- NiAgIn (space group Cmcm): r²SCAN principal component of the electric field gradient at the nickel site -0.83 ×10²¹ V/m², EFG asymmetry (Ni) 0.14, magnitude of e²qQ/h at the Ni site 3.24 MHz, highest pure quadrupole resonance frequency of nickel 1.63 MHz, principal component of the electric field gradient at the silver site -1.39 ×10²¹ V/m², EFG asymmetry (Ag) 0.43
- Pd3Pt4Zn2 (space group C2/m): r²SCAN principal component of the electric field gradient at the zinc site -4.57 ×10²¹ V/m², EFG asymmetry (Zn) 0.41, magnitude of e²qQ/h at the Zn site 13.5 MHz, highest pure quadrupole resonance frequency of zinc 3.92 MHz
- Cs2SeHI (space group #11): r²SCAN+rVV10 principal component of the electric field gradient at the iodine site 3.27 ×10²¹ V/m², EFG asymmetry (I) 0.00, magnitude of e²qQ/h at the I site 54.3 MHz, highest pure quadrupole resonance frequency of iodine 16.3 MHz
- cesium cobalt selenide CsCo2Se3 (space group #63): r²SCAN+rVV10 principal component of the electric field gradient at the cesium site 3.32 ×10²¹ V/m², EFG asymmetry (Cs) 0.91, magnitude of e²qQ/h at the Cs site 0.276 MHz, highest pure quadrupole resonance frequency of cesium 0.054 MHz, principal component of the electric field gradient at the cobalt site -3.26 ×10²¹ V/m², EFG asymmetry (Co) 0.83
- barium tin sulfide BaSnS3 (space group #62): r²SCAN+rVV10 principal component of the electric field gradient at the barium site -7.90 ×10²¹ V/m², EFG asymmetry (Ba) 0.15, magnitude of e²qQ/h at the Ba site 45.1 MHz, highest pure quadrupole resonance frequency of barium 22.6 MHz, principal component of the electric field gradient at the tin site -8.34 ×10²¹ V/m², EFG asymmetry (Sn) 0.51
- Ca2RhCuGa (space group Imm2): r²SCAN principal component of the electric field gradient at the copper site -7.22 ×10²¹ V/m², EFG asymmetry (Cu) 0.70, magnitude of e²qQ/h at the Cu site 38.4 MHz, highest pure quadrupole resonance frequency of copper 20.7 MHz, principal component of the electric field gradient at the gallium site 8.91 ×10²¹ V/m², EFG asymmetry (Ga) 0.47
- Mg-Ga-Sn compound Mg5GaSn (space group #123): r²SCAN principal component of the electric field gradient at the gallium site 5.91 ×10²¹ V/m², EFG asymmetry (Ga) 0.00, magnitude of e²qQ/h at the Ga site 24.4 MHz, highest pure quadrupole resonance frequency of gallium 12.2 MHz, principal component of the electric field gradient at the tin site -2.73 ×10²¹ V/m², EFG asymmetry (Sn) 0.00
- barium neptunium fluoride BaNp6F25 (space group #166): r²SCAN+U principal component of the electric field gradient at the barium site 4.54 ×10²¹ V/m², EFG asymmetry (Ba) 0.00, magnitude of e²qQ/h at the Ba site 25.9 MHz, highest pure quadrupole resonance frequency of barium 13.0 MHz
- Zn3(AsO4)2·4H2O (space group P-1): r²SCAN principal component of the electric field gradient at the arsenic site 3.74 ×10²¹ V/m², EFG asymmetry (As) 0.44, magnitude of e²qQ/h at the As site 28.1 MHz, highest pure quadrupole resonance frequency of arsenic 14.5 MHz
- barium gold indium silicide Ba2Au4InSi3 (space group #115): r²SCAN principal component of the electric field gradient at the barium site 4.42 ×10²¹ V/m², EFG asymmetry (Ba) 0.42, magnitude of e²qQ/h at the Ba site 25.2 MHz, highest pure quadrupole resonance frequency of barium 13.0 MHz, principal component of the electric field gradient at the indium site -8.45 ×10²¹ V/m², EFG asymmetry (In) 0.00
- Sr2Ti2O5 (space group Cmmm): r²SCAN+U principal component of the electric field gradient at the strontium site 1.32 ×10²¹ V/m², EFG asymmetry (Sr) 0.55, magnitude of e²qQ/h at the Sr site 9.70 MHz, highest pure quadrupole resonance frequency of strontium 1.58 MHz, principal component of the electric field gradient at the titanium site 3.05 ×10²¹ V/m², EFG asymmetry (Ti) 0.91
- scandium nickel zinc carbide Sc2NiZnC (space group #123): r²SCAN principal component of the electric field gradient at the scandium site -8.45 ×10²¹ V/m², EFG asymmetry (Sc) 0.28, magnitude of e²qQ/h at the Sc site 45.0 MHz, highest pure quadrupole resonance frequency of scandium 9.56 MHz, principal component of the electric field gradient at the nickel site -4.87 ×10²¹ V/m², EFG asymmetry (Ni) 0.00
- La2Sb2TeS (space group P4mm): r²SCAN+rVV10 principal component of the electric field gradient at the sulfur site -2.19 ×10²¹ V/m², EFG asymmetry (S) 0.00, magnitude of e²qQ/h at the S site 3.68 MHz, highest pure quadrupole resonance frequency of sulfur 1.84 MHz
- rubidium lithium manganese chloride Rb2LiMnCl5 (space group #36): r²SCAN+U+rVV10 principal component of the electric field gradient at the lithium site 0.101 ×10²¹ V/m², EFG asymmetry (Li) 0.88, magnitude of e²qQ/h at the Li site 0.098 MHz, highest pure quadrupole resonance frequency of lithium 0.055 MHz, principal component of the electric field gradient at the manganese site -1.86 ×10²¹ V/m², EFG asymmetry (Mn) 0.62
- Y-Mg-Zn compound Y4MgZn3 (space group #47): r²SCAN principal component of the electric field gradient at the magnesium site -0.51 ×10²¹ V/m², EFG asymmetry (Mg) 0.57, magnitude of e²qQ/h at the Mg site 2.48 MHz, highest pure quadrupole resonance frequency of magnesium 0.703 MHz
- La-Y-Mg-Ni compound LaYMg2Ni8 (space group #160): r²SCAN principal component of the electric field gradient at the lanthanum site -0.01 ×10²¹ V/m², principal component of the electric field gradient at the yttrium site -0.05 ×10²¹ V/m², EFG asymmetry (Y) 0.00
- Y-Cu compound YCu2 (space group #191): r²SCAN principal component of the electric field gradient at the yttrium site -3.00 ×10²¹ V/m², EFG asymmetry (Y) 0.00, principal component of the electric field gradient at the copper site 5.84 ×10²¹ V/m², EFG asymmetry (Cu) 0.00, magnitude of e²qQ/h at the Cu site 31.1 MHz, highest pure quadrupole resonance frequency of copper 15.5 MHz
- VSnSb (space group Fmmm): r²SCAN principal component of the electric field gradient at the antimony site 13.5 ×10²¹ V/m², EFG asymmetry (Sb) 0.96, magnitude of e²qQ/h at the Sb site 177 MHz, highest pure quadrupole resonance frequency of antimony 47.2 MHz
- MgInAlO4 (space group P4122): r²SCAN principal component of the electric field gradient at the magnesium site 0.28 ×10²¹ V/m², EFG asymmetry (Mg) 0.26, magnitude of e²qQ/h at the Mg site 1.35 MHz, highest pure quadrupole resonance frequency of magnesium 0.400 MHz, principal component of the electric field gradient at the indium site -6.27 ×10²¹ V/m², EFG asymmetry (In) 0.33
- lutetium scandium oxide Lu15ScO24 (space group #5): r²SCAN principal component of the electric field gradient at the scandium site -2.10 ×10²¹ V/m², EFG asymmetry (Sc) 0.35, magnitude of e²qQ/h at the Sc site 11.2 MHz, highest pure quadrupole resonance frequency of scandium 2.37 MHz
- hafnium nitride HfN (space group #194): r²SCAN principal component of the electric field gradient at the nitrogen site -0.66 ×10²¹ V/m², EFG asymmetry (N) 0.00, magnitude of e²qQ/h at the N site 0.328 MHz, highest pure quadrupole resonance frequency of nitrogen 0.246 MHz
- yttrium nickel silicide Y3Ni6Si2 (space group #229): r²SCAN principal component of the electric field gradient at the yttrium site 6.20 ×10²¹ V/m², EFG asymmetry (Y) 0.00, principal component of the electric field gradient at the nickel site 1.82 ×10²¹ V/m², EFG asymmetry (Ni) 0.26, magnitude of e²qQ/h at the Ni site 7.13 MHz, highest pure quadrupole resonance frequency of nickel 3.60 MHz
- EuYbInS4 (space group Pnma): r²SCAN+rVV10 principal component of the electric field gradient at the europium site 1.96 ×10²¹ V/m², EFG asymmetry (Eu) 0.54, magnitude of e²qQ/h at the Eu site 42.8 MHz, highest pure quadrupole resonance frequency of europium 12.2 MHz, principal component of the electric field gradient at the indium site -5.66 ×10²¹ V/m², EFG asymmetry (In) 0.45
- pyrargyrite Ag3SbS3: r²SCAN principal component of the electric field gradient at the sulfur site 9.37 ×10²¹ V/m², EFG asymmetry (S) 0.10, magnitude of e²qQ/h at the S site 15.7 MHz, highest pure quadrupole resonance frequency of sulfur 7.87 MHz